Calculated properties

| formula | system | functional | remark | result |
|---|---|---|---|---|
| gaseous V(OMe)4 | name: tetramethoxovanadium | binary-encounter-Bethe (BEB) theory on Hartree-Fock orbitals with an ωB97M-V threshold | not checked against measurements | total electron-impact ionization cross section at 8 eV 0.0111 Å²; total electron-impact ionization cross section at 10 eV 0.129 Å²; total electron-impact ionization cross section at 12 eV 0.260 Å²; total electron-impact ionization cross section at 15 eV 1.59 Å²; total electron-impact ionization cross section at 20 eV 5.07 Å² |
| gaseous MnCp(CO)2(OH2) | name: aquadicarbonyl(cyclopentadienyl)manganese | binary-encounter-Bethe (BEB) theory on G0W0 levels//ωB97X-D3(BJ) | not checked against measurements | total electron-impact ionization cross section at 8 eV 0.283 Å²; total electron-impact ionization cross section at 10 eV 1.12 Å²; total electron-impact ionization cross section at 12 eV 2.18 Å²; total electron-impact ionization cross section at 15 eV 4.23 Å²; total electron-impact ionization cross section at 20 eV 9.08 Å²; total electron-impact ionization cross section at 30 eV 16.7 Å² |